According to r2SCAN+rVV10, the reaction ZrCl4 → ZrCl3* + Cl* (dissociative adsorption) on pristine α-quartz SiO2(0001) reconstructed to close the surface with siloxane bridges (slab area 1.44 nm² per cell) (remark: charges from the smooth valence density) has a combined Bader charge of the gas-phase-derived atoms at the saddle point of -0.02 e.
At the r2SCAN+rVV10 level, the etch step HF(g) → F (on 1 Zr) + H (on 1 O), with the surface's Zr-F and Zr-F formed, and O-Zr and Zr-F parted (HF splitting its H-F bond, starting over Zr and O) on fluorinated m-ZrO2(-111) at 18.0 F/nm² (supercell cross-section 1.33 nm²) (remark: the surface is metastable, as it has a lower form; charges from the smooth valence density) shows a summed Bader partial charge of the atoms supplied by the gas (after reaction, before product desorption) of 0.06 e.
At the r2SCAN+rVV10 level, the etch step *InBr2 + HBr(g) → *InBr2-Br + H (on 1 Br), where Br is shared with In (HBr splitting its H-Br bond; once the site has reacted with 2 HBr) on pristine (111) facet of bixbyite-phase In2O3 (supercell cross-section 1.78 nm²) (remark: the reference surface relaxed to a lower form; the site starts with other ligands than the equation's; charges from the smooth valence density) shows a total QTAIM charge of the gas-derived atoms at the transition state of -0.12 e.
At the r2SCAN+rVV10 level, the etch step SF4(g) → F (on 1 Al) + SF3 (on 1 O) (SF4 breaking its S-F bond) on bare amorphous Al2O3 (1.11 nm² cell) (remark: one patch of a glass that a learned potential made; charges from the smooth valence density) shows a summed Bader partial charge of the atoms supplied by the gas (after reaction, before product desorption) of -0.32 e.